We ran OFR2 on Ag1 Cu2 Ti1 [#225] and found that its density of electronic states g(E) within roughly 0.2 eV on either side of the Fermi level is 0.737 states/eV per atom and its mean Fermi velocity ⟨vF⟩ is 3.508 10⁵ m/s.
We ran AM05 on Ge2 Sc1 Zr3 [#115] and found that its density of electronic states g(E) within roughly 0.2 eV on either side of the Fermi level is 0.813 states/eV per atom.
We ran HSEsol+SOC on Pb2 Y1 [#63] (+1.5% biaxial strain in the (100) plane) (remark: doubtful) and found that its density of electronic states g(E) within roughly 0.2 eV on either side of the Fermi level is 0.464 states/eV per atom.
We ran HSE on Al3 Cu4 Ti1 [#123] and found that its density of electronic states g(E) within roughly 0.2 eV on either side of the Fermi level is 0.260 states/eV per atom, its Hill shear modulus is 58.70 GPa, its Young's modulus (Voigt–Reuss–Hill average) is 152.3 GPa, its elastic constant C11 is 247.8 GPa, its elastic constant C12 is 39.41 GPa and its elastic constant C13 is 99.47 GPa.